Calculated properties

Pt(111)/wz-Al0.67Sc0.33N(0001)/Pt(111) heterostructure under short-circuit conditions, 8 cation planes thick, ordered alloy with zigzag chains of the rarer cation, fcc Pt strained to fit the film, abrupt single-domain model, with Ga in place of all the outermost cations at its top interface, polarized toward the top interface / LDA on r2SCAN+rVV10 geometries (remark: not checked against measurements) / out-of-plane electric field in the film (negative when opposite to the polarization) 2.5 MV/cm
elementary step SiH3Cl* → SiH3* + Cl* on the Cl-precovered (8.9 per nm²) Si-terminated Mo3Si(110) surface, A = 1.35 nm² / optB88-vdW//rev-vdW-DF2 (remark: the same calculation in rev-vdW-DF2 missed its lab check on clean surfaces' barriers; the layer rearranges into a higher form than its reference, and a lower one may exist; the saddle has no imaginary mode on a rigid slab; DFT didn't follow the whole path) / reverse activation energy relative to the separately adsorbed products 0.95 eV
substrate-free Hf0.5Zr0.5O2 film 8 cation layers thick, cut parallel to the (112) plane of the tetragonal P42/nmc crystal, indices in the a, b, c = 3.6, 3.6, 5.2 Å setting, Hf/Zr alternating plane by plane, after adsorption of 3 HCl per side per 37 Å² cell / r2SCAN on r2SCAN+rVV10 geometries (remark: not checked against measurements; it may have no barrier to the lower form; sensitive to the arrangement of H; only metastable) / magnitude of the vacuum-level step across the film 0.15 eV
gallium zinc oxide (amorphous, 1 Ga per 2 Zn), O atom (bonded to 2 Ga and 1 Zn; 2.87 Å from the defect) at an O vacancy holding one H (charge -1; as H on metal; the missing O was bonded to 1 Ga and 2 Zn; nearest metals Zn at 1.5 Å, Ga at 1.6 Å, Zn at 1.9 Å, Ga at 3.2 Å and Zn at 3.2 Å) / r²SCAN (remark: not checked against measurements; a learned potential made the glass; metals trap two of the electrons, and in HSE06 such forms are almost never as stable as charge +1; without the cell's charged background, about 0.2 eV higher per unit of positive charge; with the core hole its sign may differ) / ΔE_B(O 1s, initial state) with respect to the pristine-film O average -0.13 eV / O 1s binding energy shift in the initial-state approximation, relative to the same atom without the defect -0.20 eV
Al(CH3)3Br* → Al(CH3)3* + Br* on C-precovered, Al-terminated Al3Ta(110) (8.6 C/nm²), A = 1.4 nm² / optB88-vdW//rev-vdW-DF2 (remark: the same calculation in rev-vdW-DF2 missed its lab check on clean surfaces' barriers; the surface itself rearranges; the layer rearranges into a lower form than its reference; the layer has a lower arrangement that the search missed; counts from the reactant's rearranged layer; may include a further rebuilding of the surface) / intrinsic activation energy of the surface step, from the adsorbed reactant 0.64 eV
gaseous VO2, name: vanadium dioxide / binary-encounter-Bethe (BEB) theory on G0W0 levels//ωB97X-D3(BJ) (remark: not checked against measurements) / total ionization cross section at an incident electron energy of 10 eV 0.0365 Å² / total ionization cross section at an incident electron energy of 12 eV 0.276 Å² / total ionization cross section at an incident electron energy of 15 eV 1.26 Å² / total ionization cross section at an incident electron energy of 20 eV 2.83 Å² / total ionization cross section at an incident electron energy of 30 eV 4.85 Å² / total ionization cross section at an incident electron energy of 50 eV 6.70 Å²
perovskite KTaO3, (110) film at -2% biaxial strain, space group Cmmm, pseudocubic axes a ≤ b, single domain at 0 K and fixed strain / LDA (remark: the same calculation in r2SCAN+rVV10 missed its lab check; functionals disagree on whether it's polar; the soft mode is very sensitive to the pseudopotentials) / secant permittivity along the film normal between ±1 MV/cm 204 / electric-field-induced polarisation normal to the film plane at 1 MV/cm 18.00 μC/cm2 / capacitive energy density at 1 MV/cm (E ⊥ film plane) 5.57 J/cm³
Al3Ru2 [I4/mmm, No. 139], Sb diffusing by the vacancy mechanism, starting from Sb_Ru + V_Ru, lowest-energy pair with Sb moved to the Al site / PBEsol on r2SCAN geometries (remark: not checked against measurements; an upper bound; activation energies built on it missed their lab check) / migration energy in the (001) plane 3.85 eV / highest saddle-point energy for solute jumps, relative to the most stable solute–vacancy pair 2.77 eV
monoclinic HfO2, C-Mg pair (C(O)–Mg(Hf)), charge 0, spin 1, on the O site with 3 Hf at a mean 2.08 Å, about C1 symmetry, nucleus: C with 1 O at 1.33 Å, 3 Hf at 2.34 to 2.74 Å and 1 Mg at 2.36 Å, part of the defect and with the most spin / DD-PBE0 on HSE06 geometries (remark: the ground state is unsure) / ¹³C isotropic hyperfine parameter a_iso 50.5 MHz / dipolar part of the ¹³C hyperfine interaction, (A∥ − A_iso)/2 -31.5 MHz / net spin within the atom's Voronoi cell 1.229 electrons
non-crystalline In–Ga–Zn oxide with [In]:[Ga]:[Zn] = 2:1:2, Zn atom (bonded to 4 O; 2.63 Å from the defect) at interstitial H (charge -1; as a hydroxyl; nearest metals Zn at 2.4 Å, In at 2.5 Å, Zn at 2.6 Å, Zn at 3.0 Å and In at 3.0 Å) / r²SCAN (remark: such values missed their lab check; a learned potential made the glass; it may ionize in a larger cell; metals trap two of the electrons, and in HSE06 such forms are almost never as stable as charge +1; includes a lasting rearrangement of the glass) / ⁶⁷Zn quadrupole coupling C_Q (eQV_zz/h) 21.6 MHz / quadrupolar asymmetry parameter η_Q 0.66
non-crystalline Al2SiO5, reaction Al-O + NH3 → Al-NH2 + H-O of one molecule with one Al-O bond, for one 1.7 Å Al–O bond chosen for its low-energy transition state, attacked Al coordinated by 4 O, leaving O by 2 Al, Al–O–Al angle 126° / r2SCAN on r2SCAN+rVV10 geometries (remark: the same calculation in r2SCAN+rVV10 missed its lab check on reaction energies; a learned potential made the glass; other bonds change too; the search is unsure in glasses with a metal; the attacked bond doesn't fully break) / reaction energy ΔE referenced to the isolated molecule and the bare glass, negative if favorable -0.67 eV
reaction Al(CH3)3* → Al(CH3)2* + CH3* on Al-terminated RuAl(100) precovered with 1.9 chd per nm², 1.61 nm² cell, chd: 1,3-cyclohexadiene / rev-vdW-DF2 (remark: this method missed its lab check on clean surfaces' barriers; the clean surface's cell may differ in width) / ΔE_a,app (covered − clean), with gas-phase reference states -0.12 eV
α-quartz O2Si [P3221, No. 154], Al-Sn pair (Al(Si)–Sn(Si)), total spin moment of 1 μB in the 0 charge state and 0 μB in the -1 charge state / DD-r2SCAN (remark: the pair isn't bound at some charges) / mass-weighted atomic displacement between the relaxed 0 and -1 charge states 2.97 amu^½ Å / ΔR_max between charge states 0 and -1 0.20 angstrom
Si diffusion along the coincidence interface of Mo(110) with Ti-terminated TiN(111), 14:13 surface unit cells, twist angle 0.8°, in-plane strain in TiN of 0.2% and -2.7% / RPBE (remark: the same calculation in r2SCAN missed its lab check; an idealized interface) / migration energy of the Si–vacancy pair on Mo sites along [-111] 1.22 eV / migration energy of the Si–vacancy pair on Mo sites along [1-12] 1.22 eV
reaction Al(CH3CH(CH2)CH3)2I* → Al(CH3CH(CH2)CH3)I* + CH3CH(CH2)CH3* on Al/Cu-terminated θ-CuAl2(101) / rev-vdW-DF2 (remark: this method puts whole depositions too far uphill) / reaction energy with each species adsorbed separately -0.25 eV
luzonite Ga3AlAs4 [P-43m], Ag on Ga's site, an ordered alloy / r²SCAN (remark: this charge state isn't settled) / Bader charge of the Ag atom in charge state 0 0.11 e